When a Cl substitutional on C adjacent to a P substitutional on Si in 4H-carborundum in P6₃mc, #186 (most favourable atomic arrangement for each defect charge) is calculated with r²SCAN (remark: not checked against measurements), the lowest principal elastic dipole moment at charge +2 and E_F = E_v (positive sign: defect expands the lattice) is 7.3 eV, the intermediate principal double-force moment of the defect (elastic dipole, positive = expansive), charge +2, Fermi level at the top of the valence band is 15.7 eV and the largest principal value of the elastic dipole tensor in charge state +2 with the Fermi level at the VBM (positive for lattice expansion) is 23.3 eV.
We ran HSEsol on a Li substitutional on Ga adjacent to a S substitutional on N in gallium mononitride (most favourable atomic arrangement for each defect charge) (remark: not checked against measurements) and found that its lowest principal elastic dipole moment at charge -1 and E_F = E_v (positive sign: defect expands the lattice) is 12.0 eV, its intermediate principal double-force moment of the defect (elastic dipole, positive = expansive), charge -1, Fermi level at the top of the valence band is 12.9 eV and its largest principal value of the elastic dipole tensor in charge state -1 with the Fermi level at the VBM (positive for lattice expansion) is 15.9 eV.
We ran DD-r²SCAN on a Hf substitutional on Al adjacent to a Mg substitutional on Al in α-aluminium oxide (most favourable atomic arrangement for each defect charge) (remark: not checked against measurements) and found that its lowest principal elastic dipole moment at charge 0 (positive sign: defect expands the lattice) is 21.6 eV, its intermediate eigenvalue of the elastic dipole tensor in charge state 0 (positive for lattice expansion) is 24.6 eV and its largest principal value of the elastic dipole tensor in charge state 0 (positive for lattice expansion) is 26.6 eV.
When a Mg substitutional on Ga adjacent to H at an interstitial site in gallium monoarsenide (most favourable atomic arrangement for each defect charge) is calculated with HSE06, the lowest principal elastic dipole moment at charge 0 (positive sign: defect expands the lattice) is 6.3 eV, the intermediate eigenvalue of the elastic dipole tensor in charge state 0 (positive for lattice expansion) is 7.9 eV and the largest principal value of the elastic dipole tensor in charge state 0 (positive for lattice expansion) is 8.0 eV.
We ran r²SCAN on Al on Si's site next to interstitial Cr in diamond cubic Si in Fd-3m (in its lowest form at each charge) and found that its lowest principal elastic dipole moment at charge 0 (positive sign: defect expands the lattice) is 6.2 eV, its intermediate eigenvalue of the elastic dipole tensor in charge state 0 (positive for lattice expansion) is 6.2 eV and its largest principal value of the elastic dipole tensor in charge state 0 (positive for lattice expansion) is 8.3 eV.
We ran r²SCAN on Ru at an interstitial site in wurtzite beryllium monoxide in P6₃mc, #186 (in the lowest-energy configuration along its migration path) (remark: a rival form or path lies close; the supercell may bias an open shell's anisotropy; not checked against measurements) and found that its lowest principal elastic dipole moment at charge +1 and E_F = E_v (positive sign: defect expands the lattice) is 19.9 eV, its intermediate principal double-force moment of the defect (elastic dipole, positive = expansive), charge +1, Fermi level at the top of the valence band is 25.8 eV and its largest principal value of the elastic dipole tensor in charge state +1 with the Fermi level at the VBM (positive for lattice expansion) is 49.6 eV.
We ran HSE06 on a N substitutional on O adjacent to a vacant O site in zircon-type hafnium(IV) silicate (most favourable atomic arrangement for each defect charge) (remark: the supercell may bias an open shell's anisotropy; not checked against measurements) and found that its lowest principal elastic dipole moment at charge +2 and E_F = E_v (positive sign: defect expands the lattice) is -4.2 eV, its intermediate principal double-force moment of the defect (elastic dipole, positive = expansive), charge +2, Fermi level at the top of the valence band is 4.7 eV and its largest principal value of the elastic dipole tensor in charge state +2 with the Fermi level at the VBM (positive for lattice expansion) is 18.9 eV.
When a C substitutional on O adjacent to an In substitutional on Hf in monoclinic hafnium dioxide (most favourable atomic arrangement for each defect charge) is calculated with DD-r²SCAN (remark: the pair may not be bound; not checked against measurements), the lowest principal elastic dipole moment at charge -3 and E_F = E_v (positive sign: defect expands the lattice) is 12.2 eV, the intermediate principal double-force moment of the defect (elastic dipole, positive = expansive), charge -3, Fermi level at the top of the valence band is 17.7 eV and the largest principal value of the elastic dipole tensor in charge state -3 with the Fermi level at the VBM (positive for lattice expansion) is 30.2 eV.